DFT results

With DFT (r2SCAN), we obtain for HfBeO₃ (Pnma, orthorhombic) a mean atomic volume of 8.7 Å3/atom. Calculations on Pd₁₅GdSbSe₃₁ (P1, triclinic) with r²SCAN+rVV10 yield a mean atomic volume of 22.2 Å3/atom.